Calculated properties

Calculations on a surface Co atom (bonded to 9 Co, and to F of the adsorbate; 0.1 Å above the adsorbate-free surface's top heavy atom; one of 5 alike) beside the adsorbed product of the step MoF6 → MoF5* + F* on bare Co(0001) (coverage 1.19 per nm²) with r²SCAN+rVV10 (remark: the product may have lower forms) yield a shortest Co–Co bond length of 2.43 Å, a longest Co–Co bond length of 2.53 Å and a length of the Co-F bond to the adsorbed species of 2.06 Å.